Calculations on Ge(Si) in beta-Si3N4 (neutral) with HSE yield a radial distance R of the 4 nearest N atoms from Ge of 1.83 Å and a spring constant along the Ge–N axis for each of the 4 nearest N atoms of 17.1 eV/Å². With HSE, we obtain for W(Si) in 4H-SiC (on the 2a site with 4 C neighbours at a mean 1.88 Å) a highest thermodynamically stable charge state of 2 e. Calculations on the gas-phase reaction ZrI(NMe2)3 → ZrI(NMe2)2 + NMe2 with a collision-limit estimate on r²SCAN-D4//PBE0-D3(BJ) (remark: not checked against measurements) yield a log10 of an upper bound on the high-pressure rate constant in s⁻¹ at 200 °C of -19.2, a log10 of an upper bound on the high-pressure rate constant in s⁻¹ at 300 °C of -12.3 and a log10 of an upper bound on the high-pressure rate constant in s⁻¹ at 400 °C of -7.5. With DD-r²SCAN, we obtain for Ti(Ga) in ZB GaAs (in its lowest form at each charge) an isotropic elastic dipole in charge state -1 with the Fermi level at the VBM (positive for lattice expansion) of 3.7 eV. Calculations on the gas-phase dissociative electron attachment e⁻ + Re(O)Me → ReO⁻ + CH3 with r²SCAN-D4//ωB97X-D3(BJ) (remark: not checked against measurements) yield a thermodynamic energy threshold E_thr at 0 K of 1.85 eV. Calculations on the reaction P(SiH3)(g) → P(g) + SiH3(g) with r²SCAN-D4//ωB97X-D3(BJ) (remark: not checked against measurements) yield a bond strength (BDE, 0 K) of 2.62 eV. With rev-vdW-DF2//r²SCAN+rVV10, we obtain for the reaction [C4H10O3P]* + Mo(CO)6 → [C4H10O3P]Mo(CO)5* + CO at a full inhibitor layer of butylphosphonic acid (bound by BuPO3H2 → PC4H10O3* + ½ H2; 5.4 per nm²), less one molecule per cell, on bare W(110) (1.48 nm² cell) (remark: not checked against measurements; the reference layer relaxed to a lower form; the separated products may be too high) a reaction energy between isolated reactants and isolated products of 1.81 eV. Calculations on the reaction Mo(NtBu)2(NMe2)2 → Mo(NtBu)(NMe2)2* + NtBu* (Mo(NtBu)2(NMe2)2 = bis(tert-butylimido)bis(dimethylamido)molybdenum) at a full inhibitor layer of 3-hexyne (bound by hexyne → C6H9* + ½ H2; 3.3 per nm²), less one molecule per cell, on clean Mo(110) surface (1.54 nm² cell, gas at 10 Pa) with transition-state theory on r²SCAN+rVV10 (remark: not checked against measurements; a higher saddle may lie on the way; from a constrained structure, not a true saddle; the inhibitors move aside, over an unknown barrier; with estimated vibrations) yield a log10 A (s⁻¹), reaction from the adsorbed state, 250 °C of 9.5 and a log k (base 10, k in s⁻¹) for the surface reaction from the adsorbed state at 250 °C of -17.5. With HSE, we obtain for an N DB with two Si back bonds near the Si3N4/(111) Si interface (3.1 Å into the amorphous Si3N4 from interface 2) (remark: one site in one model; one charge is only metastable; the glass itself may hold the carrier; this method missed its lab check; includes rebonding) an unrelaxed charge transition level (0 → -1, initial-state geometry) with respect to the valence band top of Si of 0.55 eV, an energy gained by relaxing the defect in charge state -1 from the geometry of charge state 0 of 1.29 eV and a mass-weighted distortion ΔQ (0/-1) of 6.9 amu^½ Å. Calculations on the hcp Ru(0001) / about 5 Å of melt-quenched TaN / hcp Ru(0001) junction (the lowest in energy of 3 small samples, listed from the bottom up, close-packed rows parallel) with r²SCAN + Landauer transport (remark: this method missed its lab check on sharp joins of pure metals; a learned potential made the glass) yield a RA product of 2.57 fΩ m², a mean electron reflection probability of 81.3 % and a specific Landauer conductance (per unit area) of 0.3160 ×10¹⁵ S/m². Calculations on the reaction Al(Me-amd)I* → AlI* + Me-amd* on Al-terminated θ-CuAl2(001) (Me-amd: N,N'-dimethylacetamidinate) with rev-vdW-DF2 (remark: this method missed its lab check) yield an Ea from the adsorbed reactant of 0.47 eV. Calculations on the pre-reaction complex of the gas-phase protolysis AlH(CH3)2 + H2O2 → Al(CH3)2(OOH) + H2 (singlet) with PBE0-D3(BJ)//ωB97X-D3(BJ) (remark: not checked against measurements) yield a ΔH(298 K) relative to separated reactants of -75.2 kJ mol⁻¹. Calculations on an extra Al atom in methyl-doped organosilicate glass (SiCOH) at one CH3 to three Si (mean over cells' lowest sites) with HSE06 on r²SCAN geometries (remark: not checked against measurements; the glass is a bond-switching model) yield a transition level ε(+2/+1) measured from the VBM of 1.31 eV and a transition level ε(+1/0) measured from the VBM of 5.23 eV. Calculations on a Cl atom (in Cl2Si; bonded to Si, and to Ru of the surface) of reacted SiHCl3 (split into Cl2Si (on Ru), H (on Ru) and Cl (on Ru)) on clean Ru(0001) surface (coverage 0.99 per nm²) with PBEsol ΔSCF on r²SCAN+rVV10 geometries (remark: its lab check passed, but had no case like this; other products may be lower) yield a Cl 2p3/2 core-level binding energy relative to EF (calibrated against one experimental peak) of 198.81 eV. With PBEsol on HSE06 geometries, we obtain for Al(Si) in hafnon (HfSiO4) (charge +1, spin 1, about C2 symmetry, nucleus: Hf with 8 O at 2.05 to 2.29 Å, 2.19 Å from the atom with the most spin, mean of 2 alike) (remark: a lower, rearranged state exists; not a gapped ground state in this method) an atomic spin population (Voronoi partitioning) of -0.007 electrons. Calculations on tetragonal Os2Al3 (#139) ((110) top surface, current along [1-10], single crystal with fully diffuse surfaces) with r²SCAN + a Boltzmann size-effect model (remark: not checked against measurements; its bulk resistivity comes from a calculation that missed its lab check) yield a 295 K resistivity of a 5 nm-thick film of 26.0 uOhm cm, a 295 K resistivity of a 10 nm-thick film of 18.6 uOhm cm and a 295 K resistivity of a 20 nm-thick film of 14.3 uOhm cm.